Within SevenNet-l3i5 (machine-learned potential), Au2Cu8Si (space group No. 12) is found to have a lowest optical phonon at the zone centre (negative if imaginary) of 62.04 cm⁻¹.
Within rVV10, Pb substituting for Cr in CrGaSe3 (space group Cc) (1 in 6) is found to have a substitution energy of 0.90 eV.
Within GGA-PBEsol, CaZn3Ga (space group No. 107) (remark: without LO-TO splitting) is found to have a top optical phonon of 219 cm-1.
CsZnCd3PAs2 (space group Fmmm) was studied in GGA-PBEsol, where its volume equals 25.2 Å³/atom.
BeZn3Te4 (space group No. 215) was studied in r²SCAN, where its lattice constant a equals 6.001 Å.
Within MACE-MPA-0 (machine-learned potential), the (001) surface of CoSn4 (space group I41/acd) (17.3 Å film) is found to have a surface energy of 0.47 J/m2.
Within HSE, the (11-20) surface of CoCu2 (space group No. 187) (3.7-Å-thick slab) (remark: doubtful) is found to have a spin polarisation near the Fermi level of 7.33 %.
Within vdW-DF-cx, the (001) surface of Ti5VIr6 (space group No. 71) (6.1-Å-thick slab) (remark: doubtful: it includes the strain energy of another functional's geometry) is found to have a surface energy of 3.17 J/m2.